DFT results

Calculations on pyridine adsorbed on bare Si0.5Ge0.5(100), with buckled dimers (p(2×2)) (coverage 0.82 per nm², intact) with rev-vdW-DF2//r²SCAN+rVV10 (remark: the same calculation in r2SCAN+rVV10 missed its lab check; one random arrangement of the alloy) yield an adsorption energy (negative if bound) of -1.71 eV. With LAK on r²SCAN geometries, we obtain for a Ga atom (neighbours O at 1.91, 1.98, 2.01, 2.03 and 2.29 Å; nearest metal Ga at 2.81 Å; 1.71 Å from the defect) with the most spin in its sphere at an O vacancy (charge +1; the missing O was bonded to 3 Ga; nearest metals Ga at 1.7 Å, Ga at 2.0 Å, Ga at 2.8 Å, Ga at 3.1 Å and Ga at 3.4 Å) in Ga$_2$O$_3$ in the amorphous state (remark: a learned potential made the glass; it may ionize in a larger cell; this form is never the stable one in HSE06) a net s spin on the atom (in its PAW sphere) of 0.083 electrons, a net p spin on the atom (in its PAW sphere) of 0.048 electrons and a net d spin on the atom (in its PAW sphere) of 0.006 electrons. Calculations on the MnP-type NiSi(010) / about 5 Å of melt-quenched TaN / MnP-type NiSi(010) junction (mean of 3 small samples, listed from the bottom up, close-packed rows parallel) with DFT (r2SCAN) (remark: this method missed its lab check; a learned potential made the glass; the film has reacted with the leads) yield a rigid work of separation (at the weakest rigid cut) of 3.67 J/m² and a relaxed work of separation (at the weakest rigid cut) of 2.42 J/m². Calculations on the reaction Mg* + 2 Cl* + Hacnac(g) → Mg vacancy + MgCl(acnac)(g) + HCl(g) (acnac = 4-iminopent-2-en-2-olate) at a top Mg atom (originally bonded to 5 Cl) on (10$\bar{1}$4) MgCl$_2$ (1.56 nm² cell) with RPBE//r²SCAN+rVV10 (remark: r2SCAN+rVV10 missed its lab check on which materials etch) yield an overall reaction energy per atom removed of 1.68 eV. With RPBE, we obtain for an ordered alloy with Sn on 1 of 8 Al sites in AlN (P63mc) (wurtzite structure, neutral Al7SnN8 cell of symmetry P3m1, in tension along [0001], other stresses relaxed) a true tensile stress (at 11.2% tensile strain) of 24.5 GPa and a true tensile stress (at 11.9% tensile strain) of 24.1 GPa. With ωB97M-V//PBE0-D3(BJ), we obtain for gaseous VCl3(SMe) a ground-state spin multiplicity of 2. With r²SCAN-D4/SMD//B3LYP-D4 with no outer waters, we obtain for the formation of [Sn(C$_3$H$_2$O$_4$)(OH)$_2$(H$_2$O)$_2$] from [Sn(OH)$_4$(H$_2$O)$_2$] and C$_3$H$_4$O$_4$ in aqueous solution with release of 2 H$_2$O (ligand, in any protonation state: malonate) (remark: not checked against measurements, and ωB97M-V/SMD's mean absolute error on binding constants is 8.1 log units) a log10 of the equilibrium constant at 25 °C of 6.0. With unimolecular rate theory on r²SCAN-D4//PBE0-D3(BJ), we obtain for gaseous TaI5 (10 Pa in 100 Pa of N2) (remark: the same calculation in ωB97M-V missed its lab check on main-group rates) a log10 of an upper bound on the total one-step unimolecular decomposition rate in s⁻¹ (100 °C) of -8.8, a log10 of an upper bound on the total one-step unimolecular decomposition rate in s⁻¹ (200 °C) of -3.6, a log10 of an upper bound on the total one-step unimolecular decomposition rate in s⁻¹ (300 °C) of -0.6, a log10 of an upper bound on the total one-step unimolecular decomposition rate in s⁻¹ (400 °C) of 1.3 and a temperature at which an upper bound on the total one-step unimolecular decomposition rate reaches 0.01 s⁻¹ of 245 °C. Calculations on Si–O bond cleavage in Si(OH)$_3$-OZr(OH)$_3$ (zirconium silicate cluster model) by HF$_2$⁻ in aqueous solution (3 further explicit waters, etchant at 1 mol/L, associative path) with ωB97M-V/C-PCM//B3LYP-D4 (remark: this method missed its lab check; includes the metal's uptake of water; the metal may hold too few waters; forms with a further bridge, which can be much lower, were left out) yield a Gibbs energy of the product complex relative to the separated reactants (25 °C) of -61.9 kJ/mol. With PBEsol ΔSCF on HSE06 geometries, we obtain for a Si atom (bonded to 1 N at 1.77 Å and 3 Si at 2.34 to 2.45 Å; 0.7 Å into the Si from the interface) in a stack of nitrided SiO2 on Si(110) (remark: atoms' shifts narrowly missed their lab check; one small model of the interface; the frozen core made Si's shifts 12% too large in test molecules) a core-level Si 2p binding-energy shift (relative to the mean line inside the Si) of 0.76 eV, an initial-state part of the Si 2p shift (relative to the mean line inside the Si) of 0.52 eV and a final-state (screening) part of the Si 2p shift (relative to the mean line inside the Si) of 0.24 eV. Calculations on the reaction Rh(cod)(Cp)* → Rh(cod)* + (Cp)* on Rh(211) (cod: 1,5-cyclooctadiene) with RPBE//rev-vdW-DF2 (remark: this method puts whole depositions too far uphill) yield a reaction energy (each species adsorbed separately) of -2.35 eV. Calculations on the reaction RuO3(OH)* → RuO4* + H* on Al-terminated RuAl(100) with RPBE//rev-vdW-DF2 (remark: this method puts whole depositions too far uphill; the surface itself rearranges) yield a reaction energy (each species adsorbed separately) of 0.54 eV.